DFT results

monoclinic Rb3BS3 in P21/c; DFT-HSE06; calculated least direct gap: 3.67 eV
BaAuO2 in C2/m; DFT-HSE06; calculated least direct gap: 2.99 eV; calculated band gap with spin-orbit coupling: 2.76 eV
rhombohedral Ba2CaB6O12 in R-3; DFT-HSE06; calculated least direct gap: 7.17 eV
orthorhombic Ba(BF4)F in Pmn21; DFT-HSE06; calculated least direct gap: 10.05 eV; calculated band gap with spin-orbit coupling: 9.99 eV